Calculated properties

Crystal & Space group & Case & Method & Remark & Highest-frequency Γ mode without LO–TO splitting [cm⁻¹] \\
\hline
Ta3Cu2 & I4/mmm & - & DFT-r2SCAN & without LO-TO splitting & 203 \\
LaYAgAl & No. 99 & - & DFT-PBEsol & without LO-TO splitting & 229 \\
InGaS$_2$Se & No. 36 & uniaxial strain ε = -1.5% along [010] & rVV10 & without LO-TO splitting & 353 \\
Ti$_3$C$_2$As & No. 194 & - & PET-OMat-S (machine-learned potential) & without LO-TO splitting & 642 \\
RuCuGa$_2$ & No. 225 & - & DFT-PBEsol & without LO-TO splitting & 194 \\
Ni3S & Cmcm & on the lattice of Pd3S & DFT-PBEsol & without LO-TO splitting & 292 \\
NbTaCo & No. 74 & same cell size and shape as NbTaV & MACE-MPA-0 (machine-learned potential) & without LO-TO splitting & 186 \\
barium metaphosphate (BaP$_2$O$_6$) & No. 162 & - & r2SCAN+D4 & without LO-TO splitting & 915 \\
Hf2TiTe6 & R-3 & - & optB88-vdW & without LO-TO splitting & 207 \\
ordered BeS$_{0.2}$Te$_{0.8}$ & No. 160 & +2% biaxial strain in (10$\bar{1}$0), no Poisson relaxation & DFT-r2SCAN & without LO-TO splitting & 558 \\
PoCl & No. 12 & +2.25% biaxial strain in (001), no Poisson relaxation & rVV10 & without LO-TO splitting & 220 \\
Hf2Sn & I4/mmm & - & DFT-HSE06 & without LO-TO splitting & 160 \\
HfNi3Zn4 & I4/mmm & on the lattice of HfTi3Zn4 & MACE-MPA-0 (machine-learned potential) & without LO-TO splitting & 186 \\
InB$_3$P$_3$Sb & No. 160 & - & DFT-PBEsol & without LO-TO splitting & 738 \\
stannite Cu$_2$HgSiTe$_4$ & No. 121 & - & DFT-r2SCAN & without LO-TO splitting & 350 \\
Ni$_3$In$_2$Ge & No. 191 & -2.4% biaxial strain in (11$\bar{2}$0), no Poisson relaxation & DFT-r2SCAN & without LO-TO splitting & 332 \\